DFT results

When Nb2MoSe4Te2 in P3m1 is calculated with rVV10, the net moment is 0.11 μB/atom. When AgCd₅ in I4/mcm is calculated with GGA-PBEsol, the lattice constant a is 6.852 Å, the lattice constant c is 10.86 Å, the density is 8.730 g/cm³ and the mean distance to the nearest neighbour is 2.823 Å. We ran r²SCAN on Sr₂WO₄ in I4/mmm and found that its lattice constant a is 3.916 Å, its lattice constant c is 12.94 Å, its density is 7.080 g/cm³, its mean distance to the nearest neighbour is 2.136 Å, its shortest distance from W to its first shell of neighbours is 1.958 Å and its longest distance from W to its first shell of neighbours is 2.112 Å. When TiFePb2O6 in Fm-3m is calculated with HSEsol, the largest spin moment on one atom is 1.725 μB. When Mg3RuPd2InGe2 in Amm2 is calculated with GGA-PBEsol, the bulk modulus is 106 GPa. We ran DFT-LDA on Kr in Fm-3m and found that its calculated band gap is 6.84 eV. Experiment gives Kr (solid) a band gap of 11.6 eV (direct). We ran BEEF-vdW on TaNiP in Pnma and found that its density of states within about 0.4 eV of the Fermi level is 0.340 states/eV per atom. We ran GGA-PBEsol on Y₈Fe₂InGa₅ in I4/mmm and found that its bulk modulus is 71 GPa. When SrCuCrS₃ in P2₁/m (↑↑↓↓ spin order) is calculated with DFT-LDA, the calculated band gap is 0.29 eV. When NbPt2Al3 in P4/mmm is calculated with HSE, the density of states within about 0.2 eV of the Fermi level is 0.276 states/eV per atom. We ran GGA-PBEsol on Ni₄Ag in I4/m and found that its density of states within about 0.2 eV of the Fermi level is 1.583 states/eV per atom, its spin polarisation near the Fermi level is -76.10 % and its largest spin moment on one atom is 0.554 μB. We ran r²SCAN on Pb₂SnCdTe₄ in R3m (20% unlike-species pairs, R3m ordering) and found that its energy relative to the R-3m order is 1.587 meV/atom.